SiHCl2* → SiCl2* + H* on Ir(111); RPBE//rev-vdW-DF2 (remark: not checked against measurements); reaction energy (each species adsorbed separately): -0.89 eV
clean Cu(111), reaction Hf(NMe2)4 → Hf(NMe2)3* + NMe2* (Hf(NMe2)4 = tetrakis(dimethylamido)hafnium) at a full inhibitor layer of methanethiol (bound by MeSH → CH3S* + ½ H2; 6.1 per nm²), supercell area of 1.48 nm²; optB88-vdW//r²SCAN+rVV10 (remark: not checked against measurements; a product has no bond to the surface, and might desorb; a surface atom is drawn up, over an unknown barrier; other bonds change too); reaction energy (from the separated reactants to the adsorbed products): 0.68 eV
splitting of surface-bound Mo(NH2)Br into surface-bound Mo(NH)Br and one hydrogen adatom on the (001) face of beta-Mo2N terminated by molybdenum and nitrogen; optB88-vdW//rev-vdW-DF2 (remark: this method puts whole depositions too far uphill; the program warned about an electronic state); reaction energy (each species adsorbed separately): 0.01 eV
bimolecular surface reaction of Al(CH3)2 and MoOCl4 adsorbates to Al(CH3)2Cl and MoOCl3 adsorbates on the (321) face of molybdenum; rev-vdW-DF2 (remark: this method puts whole depositions too far uphill); reaction energy (each species adsorbed separately): -0.97 eV
amorphous phase of HfAl2O5, reaction Al-O + NH3 → Al-NH2 + H-O of one molecule with one Al-O bond, one bond chosen as representative, 1.85 Å long, coordination 5 O at the attacked Al and 3 Al at the leaving O, angles to the bond at that O 100° and 131°; PBE0-D3(BJ) on r²SCAN+rVV10 geometries (remark: the same calculation in r2SCAN+rVV10 missed its lab check on reaction energies; a learned potential made the glass; other bonds change too; the search is unsure in glasses with a metal); reaction energy (from the free gas and the empty glass, negative if favourable): 1.46 eV
amorphous Al2O3 film surface with an areal OH density of 7.2/nm², reaction aniline → NHPh* + H* (by N-H scission), supercell area of 1.11 nm²; r²SCAN+rVV10 (remark: not checked against measurements; one patch of a glass that a learned potential made; other bonds change too; the slab has a lower form); reaction energy (from the separated reactants to the adsorbed products): -0.71 eV
SiH3OH* → SiH3* + OH* on Si-terminated Mo3Si(110); optB88-vdW//rev-vdW-DF2 (remark: not checked against measurements); reaction energy (each species adsorbed separately): 0.28 eV
step in which adsorbed CH3C(C)C(C)CH2 and adsorbed O react to give adsorbed CH2C(C)C(C)CH2 and adsorbed OH on Ru(0001); RPBE//rev-vdW-DF2 (remark: not checked against measurements); reaction energy (each species adsorbed separately): 0.90 eV